Calculated properties

NiAl (CsCl prototype) with Al replaced by Co at the Σ5 [001](210) STGB, 1.36 solute atoms per nm²; PBEsol + Landauer transport (remark: the same calculation in r2SCAN missed its lab check on pure metals' clean boundaries; what a magnetic solute adds depends strongly on the functional; the functionals differ on the solute's moment; may not be converged); specific resistance of one spin channel alone (spin up) 1.69 fΩ m²; specific resistance of one spin channel alone (spin down) 1.88 fΩ m²
hcp Ti (30-31)[1-210] symmetric tilt boundary; r²SCAN + Landauer transport (remark: this method missed its lab check); specific resistance of one spin channel alone (spin up) 5.55 fΩ m²; specific resistance of one spin channel alone (spin down) 7.35 fΩ m²
Co at the Σ = 9 (221)[1-10] symmetric tilt grain boundary in fcc Ir, substituting for Ir, 1.13 solute atoms per nm²; LDA + Landauer transport (remark: the same calculation in r2SCAN missed its lab check on pure metals' clean boundaries; what a magnetic solute adds depends strongly on the functional; may not be converged); specific resistance of one spin channel alone (spin up) 1.30 fΩ m²; specific resistance of one spin channel alone (spin down) 1.23 fΩ m²